Simulation summary

- Zn3Li (P6_3/mmc, no. 194), (0001)-oriented surface, 6.4 Å film: MACE-MPA-0 (machine-learned potential) surface formation energy 0.7 J m⁻²